{"compound": "Sc3InO", "space_group": "Pm-3m, no. 221", "system": "partner: Mg(0001)", "method": "DFT (PBEsol)", "PBEsol-calculated adhesion work with the magnesium (0001) surface [J m⁻²]": 1.89, "PBEsol-calculated adhesion-to-cohesion ratio for contact with magnesium (0001)": 1.50}